Simulation summary

reaction Ru(cymene)(tmm)* + O* → Ru(cyclo[C(CH(CH3)2)CHCHC(CH2)CHCH])(tmm)* + OH* on Ru(0001), cymene: p-cymene, tmm: trimethylenemethane
functional: harmonic transition-state theory on optB88-vdW//rev-vdW-DF2
remark: the same calculation in rev-vdW-DF2 missed its lab check on barriers; an adsorbate's ring lies on the surface, and has nearly left its metal
log10 of the reverse rate constant in s⁻¹ at 300 °C, per site at unit coverages: -20.0

surface reaction in which Ir(cod)(Cp)* splits into Ir(cyclo[CCHCHCHCH])(cod)* and H* on an Ir(111) slab, cod: 1,5-cyclooctadiene
functional: harmonic transition-state theory on r2SCAN+rVV10//rev-vdW-DF2
remark: the same calculation in rev-vdW-DF2 missed its lab check on barriers; an adsorbate's ring lies on the surface, and has nearly left its metal; the barrier may be too low, as DFT didn't follow the whole path
log10 of the reverse rate constant in s⁻¹ at 300 °C, per site at unit coverages: -14.2

CCC(ads) → C2(ads) + C(ads) on Ni(111)
functional: harmonic transition-state theory on RPBE//rev-vdW-DF2
remark: the surface itself rearranges; a lower minimum than the products' lies just after the saddle
log10 of the reverse rate constant in s⁻¹ at 300 °C, per site at unit coverages: 2.2

reaction Rh(MeCp)(chd)* → Rh(cyclo[C(CH2)CHCHCHCH])(chd)* + H* on Rh(100), chd: 1,3-cyclohexadiene
functional: harmonic transition-state theory on optB88-vdW//rev-vdW-DF2
remark: the same calculation in rev-vdW-DF2 missed its lab check on barriers; an adsorbate's ring lies on the surface, and has nearly left its metal
log10 of the reverse rate constant in s⁻¹ at 300 °C, per site at unit coverages: -16.8

the reaction Pt(CH3)3(Cp)* → Pt(CH3)3* + (Cp)* on Pt(111)
functional: harmonic transition-state theory on RPBE//rev-vdW-DF2
remark: only an estimate, as no saddle converged
log10 of the reverse rate constant in s⁻¹ at 300 °C, per site at unit coverages: -9.5
log₁₀ of the surface reaction probability per collision from the gas phase at 300 °C: -15.3

reaction CO* → C* + O* on Al/Cu-terminated θ-CuAl2(101)
functional: harmonic transition-state theory on r2SCAN+rVV10//rev-vdW-DF2
remark: the same calculation in rev-vdW-DF2 missed its lab check on barriers; the surface itself rearranges
log10 of the reverse rate constant in s⁻¹ at 300 °C, per site at unit coverages: -6.4

the reaction Al(CH3)2* + MoO2I2* → Al(CH3)2I* + MoO2I* on Mo(111)
functional: harmonic transition-state theory on RPBE//rev-vdW-DF2
remark: a pose with a barely broken bond is lower; the barrier may be far too high, as the path may not begin at the reactant's lowest pose; the path's real top is probably higher; only an estimate, as no saddle converged
log10 of the reverse rate constant in s⁻¹ at 300 °C, per site at unit coverages: -0.8

the reaction Si2H6* → 2 SiH3* on Ni/Si-terminated NiSi(111) precovered with 0.6 iPr-dad per nm², 1.54 nm² cell, iPr-dad: 1,4-diisopropyl-1,4-diazabutadiene
functional: harmonic transition-state theory on RPBE//rev-vdW-DF2
log10 of the reverse rate constant in s⁻¹ at 300 °C, per site at unit coverages: -7.5
common logarithm of the reaction probability per surface collision from the gas phase at 300 °C, layer blocking not included: -13.0

elementary step Si2H6(ads) + Cl(ads) → SiH3SiH2(ads) + HCl(ads) on the Si-terminated (110) surface of Mo5Si3
functional: harmonic transition-state theory on RPBE//rev-vdW-DF2
remark: only an estimate, as no saddle converged; a reactant or product has no intact minimum
log10 of the reverse rate constant in s⁻¹ at 300 °C, per site at unit coverages: 8.3

the reaction Al(CH3)2ClF* → Al(CH3)2Cl* + F* on Al/Ru-terminated RuAl(110)
functional: harmonic transition-state theory on RPBE//rev-vdW-DF2
remark: only an estimate, as no saddle converged
log10 of the reverse rate constant in s⁻¹ at 300 °C, per site at unit coverages: 8.0

elementary step *Zn(C2H5)2 + *WOF4 → *Zn(C2H5)2F + *WOF3 on the W(110) surface
functional: harmonic transition-state theory on optB88-vdW//rev-vdW-DF2
remark: the same calculation in rev-vdW-DF2 missed its lab check on barriers; an adsorbate has partly split; only an estimate, as no saddle converged; further bonds break past the saddle
log10 of the reverse rate constant in s⁻¹ at 300 °C, per site at unit coverages: -11.5

Langmuir–Hinshelwood reaction of Ta(NH)I4* with H* yielding Ta(NH)I3* and HI* on N-terminated epsilon-TaN(10-11)
functional: harmonic transition-state theory on optB88-vdW//rev-vdW-DF2
remark: the same calculation in rev-vdW-DF2 missed its lab check on barriers; a pose with a barely broken bond is lower; a much lower path may exist
log10 of the reverse rate constant in s⁻¹ at 300 °C, per site at unit coverages: 6.4

the reaction SiH3CH3* → CH3* + SiH3* on Si-terminated tetragonal MoSi2(112) precovered with 6.5 CH3 per nm², 1.24 nm² cell
functional: harmonic transition-state theory on RPBE//rev-vdW-DF2
remark: the surface itself rearranges; the layer rearranges into a higher form than its reference, and a lower one may exist; the layer has a lower arrangement that the search missed; the barrier may be far too high, as the path may not begin at the reactant's lowest pose; counts from the reactant's rearranged layer; the top may be too high, as its layer is in a higher form than the reactant's; may include a further rebuilding of the surface
log10 of the reverse rate constant in s⁻¹ at 300 °C, per site at unit coverages: -5.5

CCHCHCC* → CHCHCC* + C* on Al/Co-terminated CoAl(110)
functional: harmonic transition-state theory on rev-vdW-DF2
remark: this method missed its lab check on barriers
log10 of the reverse rate constant in s⁻¹ at 300 °C, per site at unit coverages: 2.9

the reaction Si3H8* → SiH3SiH2SiH2* + H* on Si-terminated NiSi2(111) precovered with 1.7 PF3 per nm², 1.15 nm² cell
functional: harmonic transition-state theory on r2SCAN+rVV10//rev-vdW-DF2
remark: the same calculation in rev-vdW-DF2 missed its lab check on clean surfaces' barriers; an adsorbed state may be short-lived; only an estimate, as no saddle converged
log10 of the reverse rate constant in s⁻¹ at 300 °C, per site at unit coverages: -0.9

decomposition of chemisorbed or physisorbed SiHI3 to surface-bound SiI3 and H on Co/Si-terminated CoSi2(110)
functional: harmonic transition-state theory on RPBE//rev-vdW-DF2
remark: it probably has a faster way to split; the saddle is mainly another motion than the bond's breaking
log10 of the reverse rate constant in s⁻¹ at 300 °C, per site at unit coverages: 3.7
log₁₀ of the surface reaction probability per collision from the gas phase at 300 °C: -6.5

reaction SiH2I2* → SiH2I* + I* on Si-terminated MnP-type RhSi(011) (axes b < a < c) precovered with 4.4 CH2CHCH2 per nm², in-plane cell area 1.58 nm²
functional: harmonic transition-state theory on RPBE//rev-vdW-DF2
remark: the layer rearranges into a higher form than its reference, and a lower one may exist; a lower path may have been missed; the saddle is mainly another motion than the bond's breaking
log10 of the reverse rate constant in s⁻¹ at 300 °C, per site at unit coverages: -6.0
common logarithm of the reaction probability per surface collision from the gas phase at 300 °C, layer blocking not included: -37.8

the reaction Zr(CH3CH(CH2)CH3)CpCl2* → Zr(CH3C(CH2)CH3)CpCl2* + H* on Al-terminated D023-ZrAl3(110)
functional: harmonic transition-state theory on RPBE//rev-vdW-DF2
remark: a bond is so stretched that an adsorbate may be little more than its pieces; the barrier may be too low, as DFT didn't follow the whole path
log10 of the reverse rate constant in s⁻¹ at 300 °C, per site at unit coverages: 13.1

elementary step Ti(CH3)Cl* → Ti(CH3)* + Cl* on Al3Ti(110) (Al termination) with Al(CH3) pre-adsorbed at 5.7 per nm², in-plane cell area 1.4 nm²
functional: harmonic transition-state theory on RPBE//rev-vdW-DF2
remark: an adsorbed state may be short-lived; the layer has a lower arrangement that the search missed; the barrier may be too high, as the path starts above the reactants' lowest state; the layer rearranges into a higher form than its reference, and a lower one may exist; the search may have missed a lower arrangement of the layer
log10 of the reverse rate constant in s⁻¹ at 300 °C, per site at unit coverages: 3.8

H transfer from adsorbed SiH3OCH(CH3)2 to the Si/Ti-terminated C54-TiSi2(131) surface (unit cell with a < b < c) to give SiH2OCH(CH3)2* and H*
functional: harmonic transition-state theory on r2SCAN+rVV10//rev-vdW-DF2
remark: the same calculation in rev-vdW-DF2 missed its lab check on barriers
log10 of the reverse rate constant in s⁻¹ at 300 °C, per site at unit coverages: 7.6
log₁₀ of the surface reaction probability per collision from the gas phase at 300 °C: 0.0

reaction AlCpI2* → AlI2* + (Cp)* on Al-terminated Ni2Al3(10-11)
functional: harmonic transition-state theory on rev-vdW-DF2
remark: this method missed its lab check on barriers
log10 of the reverse rate constant in s⁻¹ at 300 °C, per site at unit coverages: 5.6
log₁₀ of the surface reaction probability per collision from the gas phase at 300 °C: 0.0

decomposition of chemisorbed or physisorbed IrH(PF3)4 to surface-bound Ir(PF3)4 and H on Al/Ir-terminated IrAl(110)
functional: harmonic transition-state theory on RPBE//rev-vdW-DF2
remark: the barrier may be far too high, as the top wasn't joined to the reactant; no saddle, as the path falls straight to the products; further bonds break past the saddle
log10 of the reverse rate constant in s⁻¹ at 300 °C, per site at unit coverages: 5.7
log₁₀ of the surface reaction probability per collision from the gas phase at 300 °C: -17.5

the reaction SiH3N(CH3)2* → N(CH3)2* + SiH3* on Si-terminated NbSi2(10-12) precovered with 13.7 Si per nm², 1.53 nm² cell
functional: harmonic transition-state theory on rev-vdW-DF2
remark: this method missed its lab check on clean surfaces' barriers; the surface itself rearranges; the layer rearranges into a higher form than its reference, and a lower one may exist; the layer has a lower arrangement that the search missed
log10 of the reverse rate constant in s⁻¹ at 300 °C, per site at unit coverages: 1.2

H transfer to the surface (Si2H6* → SiH3SiH2* + H*) on the Si-terminated Mo3Si(110) slab with a preadsorbed Br layer of 7.4 atoms nm⁻², in-plane cell area 1.35 nm²
functional: harmonic transition-state theory on r2SCAN+rVV10//rev-vdW-DF2
remark: the same calculation in rev-vdW-DF2 missed its lab check on clean surfaces' barriers; the layer rearranges into a higher form than its reference, and a lower one may exist; an adsorbed state may be short-lived
log10 of the reverse rate constant in s⁻¹ at 300 °C, per site at unit coverages: 6.6

reaction AlH2(hfac)* → AlH(hfac)* + H* on Cu(111), hfac: hexafluoroacetylacetonate
functional: harmonic transition-state theory on r2SCAN+rVV10//rev-vdW-DF2
remark: the same calculation in rev-vdW-DF2 missed its lab check on barriers; the saddle is mainly another motion than the bond's breaking
log10 of the reverse rate constant in s⁻¹ at 300 °C, per site at unit coverages: 10.6
log₁₀ of the surface reaction probability per collision from the gas phase at 300 °C: 0.0

decomposition of SiH2I2* to SiHI2* + H* over Co/Si-terminated CoSi(100) in the presence of coadsorbed PF3 (4.3 nm⁻²), in-plane cell area 1.17 nm²
functional: harmonic transition-state theory on RPBE//rev-vdW-DF2
log10 of the reverse rate constant in s⁻¹ at 300 °C, per site at unit coverages: 10.1
common logarithm of the reaction probability per surface collision from the gas phase at 300 °C, layer blocking not included: -17.0

reaction Zn(C2H5)(acac)* → Zn(acac)* + C2H5* on Co(0001), acac: acetylacetonate
functional: harmonic transition-state theory on r2SCAN+rVV10//rev-vdW-DF2
remark: the same calculation in rev-vdW-DF2 missed its lab check on barriers
log10 of the reverse rate constant in s⁻¹ at 300 °C, per site at unit coverages: 6.2
log₁₀ of the surface reaction probability per collision from the gas phase at 300 °C: 0.0

splitting of chemisorbed AlFI2 into adsorbed AlI2 and a fluorine adatom on Al-terminated NiAl(100)
functional: harmonic transition-state theory on rev-vdW-DF2
remark: this method missed its lab check on barriers; an adsorbate has partly split
log10 of the reverse rate constant in s⁻¹ at 300 °C, per site at unit coverages: 7.5

the reaction SiH3Cl* → SiH3* + Cl* on Si-terminated tetragonal WSi2(112) precovered with 18.5 W per nm², 1.24 nm² cell
functional: harmonic transition-state theory on RPBE//rev-vdW-DF2
remark: an adsorbed state may be short-lived; the layer is metastable; no saddle, as the path falls straight to the products; may be too fast, as any rise to the separated fragments isn't counted; a reactant or product has no intact minimum
log10 of the reverse rate constant in s⁻¹ at 300 °C, per site at unit coverages: -1.0

surface reaction CH3CHCH2* → CH2CHCH2* + H* over IrSi(011), Si-terminated, axes b < a < c, with a preadsorbed Si density of 15.3 per nm², in-plane cell area 1.57 nm²
functional: harmonic transition-state theory on rev-vdW-DF2
remark: this method missed its lab check on clean surfaces' barriers; the surface itself rearranges; an adsorbed state may be short-lived; the barrier may be too high, as the path starts above the reactants' lowest state; the layer is metastable
log10 of the reverse rate constant in s⁻¹ at 300 °C, per site at unit coverages: 0.0

the reaction Si2Cl6* → 2 SiCl3* on Ni-terminated δ-Ni2Si(100) (axes b < a < c) precovered with 13.4 Si per nm², 1.05 nm² cell
functional: harmonic transition-state theory on r2SCAN+rVV10//rev-vdW-DF2
remark: the same calculation in rev-vdW-DF2 missed its lab check on clean surfaces' barriers; the surface itself rearranges; a lower path, on which other bonds change too, may exist; only an estimate, as no saddle converged
log10 of the reverse rate constant in s⁻¹ at 300 °C, per site at unit coverages: -14.4

decomposition of surface-bound SiH3Cl to surface-bound SiH3 and Cl on Si-terminated TaSi2(10-12) bearing an Cl precoverage of 9.2 per nm², in-plane cell area 1.53 nm²
functional: harmonic transition-state theory on rev-vdW-DF2
remark: this method missed its lab check on clean surfaces' barriers; the surface itself rearranges; the layer rearranges into a higher form than its reference, and a lower one may exist; an adsorbed state may be short-lived; the layer has a lower arrangement that the search missed; the barrier may be too high, as the path starts above the reactants' lowest state; counts from the reactant's rearranged layer; the top may be too high, as its layer is in a higher form than the reactant's; may include a further rebuilding of the surface; the layer is metastable
log10 of the reverse rate constant in s⁻¹ at 300 °C, per site at unit coverages: -0.4